Simulation summary

1. AgV2(P2O7)2 (space group P-1): r²SCAN+U 4d-projected electron count per Ag site in the occupied bands 9.9, barycentre of the filled part of the Ag 4d band referenced to the valence band edge Ev -1.80 eV, 3d-projected electron count per V site in the occupied bands 3.0, barycentre of the filled part of the V 3d band referenced to the valence band edge Ev -3.44 eV, 3p-projected electron count per P site in the occupied bands 1.1, barycentre of the filled part of the P 3p band referenced to the valence band edge Ev -7.14 eV
2. La2Ir7Al12 (space group P-6): r²SCAN 3p-projected electron count per Al site in the occupied bands 2.1, centroid of the occupied Al 3p PDOS (EF = 0) -4.07 eV